[DFT-r2SCAN] diamond-cubic germanium (Fd-3m), pair made of substitutional As and substitutional B (As_Ge–B_Ge), using measured cell parameters, net charge 0: average Bader charge of 3 Ge atoms 2.7 Å from the defect center = 0.12 e, average Bader charge of 3 Ge atoms 3.1 Å from the defect center = 0.10 e, average Bader charge of 5 Ge atoms 4.1 Å from the defect center = -0.01 e, average Bader charge of 3 Ge atoms 4.8 Å from the defect center = -0.01 e, average Bader charge of 3 Ge atoms 5.1 Å from the defect center = 0.00 e, average Bader charge of 2 Ge atoms 5.6 Å from the defect center = -0.01 e